Computed values

At the r2SCAN level, a neutral vacant boron site (next to 2 B, 4 Co and 3 Ni) in FeCo2NiB4 in Amm2, no. 38 (24-site supercell, all Δμ = 0 relative to the elemental phases) (remark: doubtful) shows a defect formation energy of 0.9 eV.

According to SevenNet-l3i5+D3(BJ) (machine-learned potential), the (110) surface of zinc-blende CdTe in F-43m (11.7 Å film) has a surface energy of 0.4 J/m².

At the PBE+D3(BJ) level, a neutral vacant sulfur site in ZrSSe in P3m1, no. 156 (27-site supercell, all Δμ = 0 relative to the elemental phases) shows a defect formation energy of 3.6 eV.

At the PET-OMat-S (machine-learned potential) level, the (010) surface of WMn in Cmmm (10.7 Å film) shows a surface energy of 2.8 J/m².

At the PW91 level, the (11-20) face of SiSn in R-3m, no. 166 (H-passivated thin film, t = 8.5 Å) shows a computed band gap of 0.8 eV.

At the SevenNet-l3i5 (machine-learned potential) level, the (100) surface of CaSb2 in Cmcm (6.8 Å film) shows a surface energy of 0.5 J/m².

According to r2SCAN, the (110) face of delta-titanium hydride in Fm-3m, no. 225 (4.7 Å thin film) has a surface energy of 1.7 J/m².

According to HSE06@PBE, a (10-10) film of GaAs (about 10 Å thick) has an electron affinity of 3.6 eV.

According to LDA, the (111) surface of Ru in Fm-3m (4.4 Å film) has a work function of 5.4 eV. Experimentally, Ru (P63/mmc) has a work function of 4.6 eV (metallic Ru on electrode surface).

According to RPBE, the (100) surface of Si2CGe in Pmn21 (8.6 Å film) has a computed band gap of 0.4 eV.

According to rev-vdW-DF2, the (100) face of WMo in Cmmm, no. 65 (6.4 Å thin film) has a work function of 4.3 eV.

At the PBE level, CrSi2 in I4/mmm shows a density of states within about 0.4 eV of the Fermi level of 0.165 states/eV per atom.